{"formula": "Li7Ge2", "sg": "Cmmm", "xc": "r2SCAN meta-GGA", "worst-axis ρ0λ [×10⁻¹⁶ Ω m²]": 158}
{"formula": "Sn2Pd4LaSr", "sg": "P-6m2", "xc": "r2SCAN meta-GGA", "worst-axis ρ0λ [×10⁻¹⁶ Ω m²]": 29.7}
{"formula": "Sn4Pd4Sr", "sg": "I4/m", "xc": "r2SCAN meta-GGA", "worst-axis ρ0λ [×10⁻¹⁶ Ω m²]": 72.8}
{"formula": "YCu2Si2", "sg": "P4/nmm", "xc": "r2SCAN meta-GGA", "worst-axis ρ0λ [×10⁻¹⁶ Ω m²]": 18.4}
{"formula": "Au2IrLa8C", "sg": "P-1", "xc": "r2SCAN meta-GGA", "worst-axis ρ0λ [×10⁻¹⁶ Ω m²]": 36.3, "spin polarization of the current [%]": 13}
{"formula": "Pt9Cu2Zn", "sg": "P4/mmm", "xc": "r2SCAN meta-GGA", "worst-axis ρ0λ [×10⁻¹⁶ Ω m²]": 9.70}
{"formula": "PbAm2O2", "sg": "I4/mmm", "xc": "r2SCAN meta-GGA", "worst-axis ρ0λ [×10⁻¹⁶ Ω m²]": 226, "spin polarization of the current [%]": -54}
{"formula": "VNi15Ge4", "sg": "P4/mmm", "xc": "r2SCAN meta-GGA", "worst-axis ρ0λ [×10⁻¹⁶ Ω m²]": 83.1}
{"formula": "Sn6CaSr", "sg": "P-6m2", "xc": "r2SCAN meta-GGA", "worst-axis ρ0λ [×10⁻¹⁶ Ω m²]": 25.9}
{"formula": "RhRu3Y2", "sg": "R-3m", "xc": "r2SCAN meta-GGA", "worst-axis ρ0λ [×10⁻¹⁶ Ω m²]": 21.5}
{"formula": "Mo2Nb6Ti", "sg": "C2/m", "xc": "r2SCAN meta-GGA", "worst-axis ρ0λ [×10⁻¹⁶ Ω m²]": 10.6}
{"formula": "Rh3ZnGa2", "sg": "P4/mmm", "xc": "r2SCAN meta-GGA", "worst-axis ρ0λ [×10⁻¹⁶ Ω m²]": 19.8}
{"formula": "GaPd3La", "sg": "Imma", "xc": "r2SCAN meta-GGA", "worst-axis ρ0λ [×10⁻¹⁶ Ω m²]": 29.1}
{"formula": "La2Co2In", "sg": "Immm", "xc": "r2SCAN meta-GGA", "worst-axis ρ0λ [×10⁻¹⁶ Ω m²]": 24.9}
{"formula": "Y5Rh6In", "sg": "Immm", "xc": "r2SCAN meta-GGA", "worst-axis ρ0λ [×10⁻¹⁶ Ω m²]": 24.6}
{"formula": "Ag2La2GeSi", "sg": "P-6m2", "xc": "r2SCAN meta-GGA", "worst-axis ρ0λ [×10⁻¹⁶ Ω m²]": 199}
{"formula": "RhTi2Hf", "sg": "Immm", "xc": "r2SCAN meta-GGA", "worst-axis ρ0λ [×10⁻¹⁶ Ω m²]": 27.8}
{"formula": "CaLa2HfAs4", "sg": "P2/m", "xc": "r2SCAN+rVV10", "worst-axis ρ0λ [×10⁻¹⁶ Ω m²]": 105}
{"formula": "Mg2SrSi2", "sg": "I4/mmm", "xc": "r2SCAN meta-GGA", "worst-axis ρ0λ [×10⁻¹⁶ Ω m²]": 44.6}
{"formula": "Ba6MgIn2", "sg": "C2/m", "xc": "r2SCAN meta-GGA", "worst-axis ρ0λ [×10⁻¹⁶ Ω m²]": 123, "spin polarization of the current [%]": 75}
{"formula": "Ni3Hf7", "sg": "P6_3mc", "xc": "r2SCAN meta-GGA", "worst-axis ρ0λ [×10⁻¹⁶ Ω m²]": 27.8}
{"formula": "Bi4Co6O19", "sg": "R3", "xc": "r2SCAN+U", "worst-axis ρ0λ [×10⁻¹⁶ Ω m²]": 148, "spin polarization of the current [%]": -99}
{"formula": "MoW", "sg": "Imma", "xc": "r2SCAN meta-GGA", "worst-axis ρ0λ [×10⁻¹⁶ Ω m²]": 8.12}
{"formula": "Fe2NbTi", "sg": "P4/mmm", "xc": "r2SCAN meta-GGA", "worst-axis ρ0λ [×10⁻¹⁶ Ω m²]": 8.53, "spin polarization of the current [%]": 41}